Calculated properties

With r²SCAN, we obtain for Hf4VRu (P4/mmm) (remark: not the ground state) an orientationally averaged ρλ figure of merit of 13.00 10⁻¹⁶ Ω m², a product of resistivity and electron mean free path in the ab plane of 10.15 10⁻¹⁶ Ω m² and a ρλ figure of merit for c-axis transport of 29.61 10⁻¹⁶ Ω m². Calculations on tetragonal RuPt2Au (P4/mmm) with GGA-PBEsol yield an orientationally averaged ρλ figure of merit of 6.731 10⁻¹⁶ Ω m², a product of resistivity and electron mean free path in the ab plane of 5.783 10⁻¹⁶ Ω m², a ρλ figure of merit for c-axis transport of 10.02 10⁻¹⁶ Ω m², a Poisson's ratio from the Hill-averaged bulk and shear moduli of 0.347, a longitudinal sound speed in the polycrystalline material of 4.444 km s⁻¹ and an isotropic aggregate VS of 2.153 km s⁻¹. Calculations on rhombohedral SrMgPd2 (R-3m) with GGA-PBEsol yield an orientationally averaged ρλ figure of merit of 13.64 10⁻¹⁶ Ω m², a product of resistivity and electron mean free path in the ab plane of 11.10 10⁻¹⁶ Ω m², a ρλ figure of merit for c-axis transport of 25.14 10⁻¹⁶ Ω m², a Poisson's ratio from the Hill-averaged bulk and shear moduli of 0.264, a longitudinal sound speed in the polycrystalline material of 3.691 km s⁻¹ and an isotropic aggregate VS of 2.089 km s⁻¹. With r²SCAN, we obtain for tetragonal Rh3Cu2In (P4/mmm) an orientationally averaged ρλ figure of merit of 10.28 10⁻¹⁶ Ω m², a product of resistivity and electron mean free path in the ab plane of 9.629 10⁻¹⁶ Ω m² and a ρλ figure of merit for c-axis transport of 11.89 10⁻¹⁶ Ω m². Calculations on tetragonal AgCu2Ti (I-4m2) with GGA-PBEsol yield an orientationally averaged ρλ figure of merit of 11.10 10⁻¹⁶ Ω m², a product of resistivity and electron mean free path in the ab plane of 9.176 10⁻¹⁶ Ω m², a ρλ figure of merit for c-axis transport of 19.13 10⁻¹⁶ Ω m², a Poisson's ratio from the Hill-averaged bulk and shear moduli of 0.367, a longitudinal sound speed in the polycrystalline material of 4.922 km s⁻¹ and an isotropic aggregate VS of 2.258 km s⁻¹. Calculations on rhombohedral LaPtNiGa (R3m) with GGA-PBEsol yield an orientationally averaged ρλ figure of merit of 11.76 10⁻¹⁶ Ω m², a product of resistivity and electron mean free path in the ab plane of 10.18 10⁻¹⁶ Ω m², a ρλ figure of merit for c-axis transport of 17.04 10⁻¹⁶ Ω m², a Poisson's ratio from the Hill-averaged bulk and shear moduli of 0.348, a longitudinal sound speed in the polycrystalline material of 3.788 km s⁻¹ and an isotropic aggregate VS of 1.827 km s⁻¹. With GGA-PBEsol, we obtain for rhombohedral ScVN2 (R-3m) an orientationally averaged ρλ figure of merit of 11.29 10⁻¹⁶ Ω m², a product of resistivity and electron mean free path in the ab plane of 9.643 10⁻¹⁶ Ω m², a ρλ figure of merit for c-axis transport of 17.17 10⁻¹⁶ Ω m², a Poisson's ratio from the Hill-averaged bulk and shear moduli of 0.216, a longitudinal sound speed in the polycrystalline material of 9.925 km s⁻¹ and an isotropic aggregate VS of 5.970 km s⁻¹. With GGA-PBEsol, we obtain for tetragonal HfTiPdCu (P4mm) an orientationally averaged ρλ figure of merit of 12.98 10⁻¹⁶ Ω m², a product of resistivity and electron mean free path in the ab plane of 12.30 10⁻¹⁶ Ω m², a ρλ figure of merit for c-axis transport of 14.61 10⁻¹⁶ Ω m², a Poisson's ratio from the Hill-averaged bulk and shear moduli of 0.310, a longitudinal sound speed in the polycrystalline material of 4.795 km s⁻¹ and an isotropic aggregate VS of 2.517 km s⁻¹. With GGA-PBEsol, we obtain for hexagonal ZrAgGa (P-6m2) an orientationally averaged ρλ figure of merit of 12.35 10⁻¹⁶ Ω m², a product of resistivity and electron mean free path in the ab plane of 21.87 10⁻¹⁶ Ω m², a ρλ figure of merit for c-axis transport of 6.600 10⁻¹⁶ Ω m², a Poisson's ratio from the Hill-averaged bulk and shear moduli of 0.285, a longitudinal sound speed in the polycrystalline material of 4.978 km s⁻¹ and an isotropic aggregate VS of 2.731 km s⁻¹. With GGA-PBEsol, we obtain for rhombohedral VMoC2 (R3m) an orientationally averaged ρλ figure of merit of 9.993 10⁻¹⁶ Ω m², a product of resistivity and electron mean free path in the ab plane of 12.26 10⁻¹⁶ Ω m², a ρλ figure of merit for c-axis transport of 7.297 10⁻¹⁶ Ω m², a Poisson's ratio from the Hill-averaged bulk and shear moduli of 0.238, a longitudinal sound speed in the polycrystalline material of 9.234 km s⁻¹ and an isotropic aggregate VS of 5.412 km s⁻¹. With GGA-PBEsol, we obtain for tetragonal WRu2Ga (P4/mmm) an orientationally averaged ρλ figure of merit of 8.914 10⁻¹⁶ Ω m², a product of resistivity and electron mean free path in the ab plane of 6.401 10⁻¹⁶ Ω m², a ρλ figure of merit for c-axis transport of 41.48 10⁻¹⁶ Ω m², a Poisson's ratio from the Hill-averaged bulk and shear moduli of 0.318, a longitudinal sound speed in the polycrystalline material of 5.630 km s⁻¹ and an isotropic aggregate VS of 2.908 km s⁻¹. With GGA-PBEsol, we obtain for tetragonal Ti2TaSn (P4/mmm) an orientationally averaged ρλ figure of merit of 13.27 10⁻¹⁶ Ω m², a product of resistivity and electron mean free path in the ab plane of 13.41 10⁻¹⁶ Ω m², a ρλ figure of merit for c-axis transport of 12.99 10⁻¹⁶ Ω m², a Poisson's ratio from the Hill-averaged bulk and shear moduli of 0.298, a longitudinal sound speed in the polycrystalline material of 4.922 km s⁻¹ and an isotropic aggregate VS of 2.640 km s⁻¹. With GGA-PBEsol, we obtain for Zr2TiSn (P4/mmm) an orientationally averaged ρλ figure of merit of 11.99 10⁻¹⁶ Ω m², a product of resistivity and electron mean free path in the ab plane of 12.91 10⁻¹⁶ Ω m², a ρλ figure of merit for c-axis transport of 10.49 10⁻¹⁶ Ω m² and a Poisson's ratio from the Hill-averaged bulk and shear moduli of 0.364. With GGA-PBEsol, we obtain for tetragonal MgCuZn (I4mm) an orientationally averaged ρλ figure of merit of 9.743 10⁻¹⁶ Ω m², a product of resistivity and electron mean free path in the ab plane of 9.339 10⁻¹⁶ Ω m², a ρλ figure of merit for c-axis transport of 10.67 10⁻¹⁶ Ω m², a Poisson's ratio from the Hill-averaged bulk and shear moduli of 0.276, a longitudinal sound speed in the polycrystalline material of 4.832 km s⁻¹ and an isotropic aggregate VS of 2.690 km s⁻¹. Calculations on tetragonal ZrTi2Ru (P4/mmm) with GGA-PBEsol yield an orientationally averaged ρλ figure of merit of 9.448 10⁻¹⁶ Ω m², a product of resistivity and electron mean free path in the ab plane of 8.054 10⁻¹⁶ Ω m², a ρλ figure of merit for c-axis transport of 14.46 10⁻¹⁶ Ω m², a Poisson's ratio from the Hill-averaged bulk and shear moduli of 0.286, a longitudinal sound speed in the polycrystalline material of 5.773 km s⁻¹ and an isotropic aggregate VS of 3.159 km s⁻¹. Calculations on tetragonal MgZr2Sn (I4/mmm) with GGA-PBEsol yield an orientationally averaged ρλ figure of merit of 15.89 10⁻¹⁶ Ω m², a product of resistivity and electron mean free path in the ab plane of 12.18 10⁻¹⁶ Ω m², a ρλ figure of merit for c-axis transport of 40.70 10⁻¹⁶ Ω m², a Poisson's ratio from the Hill-averaged bulk and shear moduli of 0.272, a longitudinal sound speed in the polycrystalline material of 5.039 km s⁻¹ and an isotropic aggregate VS of 2.821 km s⁻¹. With optB86b-vdW, we obtain for IrNi (P4/mmm) (on the lattice of IrRh) an orientationally averaged ρλ figure of merit of 5.250 10⁻¹⁶ Ω m², a product of resistivity and electron mean free path in the ab plane of 5.003 10⁻¹⁶ Ω m² and a ρλ figure of merit for c-axis transport of 5.823 10⁻¹⁶ Ω m². With r²SCAN, we obtain for tetragonal LaCo2GeP (I4mm) an orientationally averaged ρλ figure of merit of 14.73 10⁻¹⁶ Ω m², a product of resistivity and electron mean free path in the ab plane of 17.91 10⁻¹⁶ Ω m² and a ρλ figure of merit for c-axis transport of 10.87 10⁻¹⁶ Ω m². With GGA-PBEsol, we obtain for rhombohedral LaNiCuGa (R3m) an orientationally averaged ρλ figure of merit of 12.45 10⁻¹⁶ Ω m², a product of resistivity and electron mean free path in the ab plane of 9.973 10⁻¹⁶ Ω m², a ρλ figure of merit for c-axis transport of 24.69 10⁻¹⁶ Ω m², a Poisson's ratio from the Hill-averaged bulk and shear moduli of 0.329, a longitudinal sound speed in the polycrystalline material of 4.221 km s⁻¹ and an isotropic aggregate VS of 2.131 km s⁻¹. Calculations on rhombohedral SrIn3 (R-3m) with GGA-PBEsol yield an orientationally averaged ρλ figure of merit of 19.48 10⁻¹⁶ Ω m², a product of resistivity and electron mean free path in the ab plane of 19.22 10⁻¹⁶ Ω m², a ρλ figure of merit for c-axis transport of 20.04 10⁻¹⁶ Ω m², a Poisson's ratio from the Hill-averaged bulk and shear moduli of 0.351, a longitudinal sound speed in the polycrystalline material of 2.805 km s⁻¹ and an isotropic aggregate VS of 1.344 km s⁻¹. With GGA-PBEsol, we obtain for tetragonal TaRuAl (I4mm) an orientationally averaged ρλ figure of merit of 22.78 10⁻¹⁶ Ω m², a product of resistivity and electron mean free path in the ab plane of 24.71 10⁻¹⁶ Ω m², a ρλ figure of merit for c-axis transport of 19.69 10⁻¹⁶ Ω m², a Poisson's ratio from the Hill-averaged bulk and shear moduli of 0.294, a longitudinal sound speed in the polycrystalline material of 5.404 km s⁻¹ and an isotropic aggregate VS of 2.921 km s⁻¹. Calculations on tetragonal TiCu2Al (P4mm) with GGA-PBEsol yield an orientationally averaged ρλ figure of merit of 10.43 10⁻¹⁶ Ω m², a product of resistivity and electron mean free path in the ab plane of 10.78 10⁻¹⁶ Ω m², a ρλ figure of merit for c-axis transport of 9.801 10⁻¹⁶ Ω m², a Poisson's ratio from the Hill-averaged bulk and shear moduli of 0.349, a longitudinal sound speed in the polycrystalline material of 5.678 km s⁻¹ and an isotropic aggregate VS of 2.733 km s⁻¹. Calculations on V2CGa (R-3m) with GGA-PBEsol yield an orientationally averaged ρλ figure of merit of 11.76 10⁻¹⁶ Ω m², a product of resistivity and electron mean free path in the ab plane of 11.86 10⁻¹⁶ Ω m², a ρλ figure of merit for c-axis transport of 11.55 10⁻¹⁶ Ω m², a Poisson's ratio from the Hill-averaged bulk and shear moduli of 0.273, a longitudinal sound speed in the polycrystalline material of 6.928 km s⁻¹ and an isotropic aggregate VS of 3.871 km s⁻¹. Calculations on tetragonal Ti3HfCu2 (P4/mmm) (constrained to the Sc3HfCu2 lattice) with GGA-PBEsol yield an orientationally averaged ρλ figure of merit of 14.25 10⁻¹⁶ Ω m², a product of resistivity and electron mean free path in the ab plane of 11.68 10⁻¹⁶ Ω m² and a ρλ figure of merit for c-axis transport of 25.50 10⁻¹⁶ Ω m².